According to r2SCAN+rVV10, clean beta-phase Ga2O3(010) substrate after HCOOH adsorption (coverage 0.73 per nm², intact) (remark: the surface is metastable, as it has a lower form; at best metastable, as a reacted form is lower in r2SCAN+rVV10; a bond of the surface opens) has a shortest O-Ga bond length between adsorbate and surface of 1.86 Å, a shortest C-O bond length between adsorbate and surface of 1.46 Å, a shortest hydrogen-to-acceptor distance, O-H···O, with the H from the adsorbate of 1.55 Å, a maximum adsorption-induced C–O bond length change of 0.213 Å, a maximum adsorption-induced O–H bond length change of 0.036 Å and a maximum adsorption-induced C–H bond length change of -0.002 Å.